Calculations on a neutral niobium vacancy (V_Nb) in Heusler NbCo2Al (32-atom cell) with DFT (PBEsol) yield a density of states within about 0.4 eV of the Fermi level of 0.611 states/eV per atom, a net spin moment of the cell of 10.96 μB and a largest spin moment on one atom of 0.824 μB.

Calculations on N substituting for O in CaCuO2 (P4/mmm) (1 in 16) with hybrid DFT (HSE06) yield a density of states within about 0.4 eV of the Fermi level of 0.193 states/eV per atom.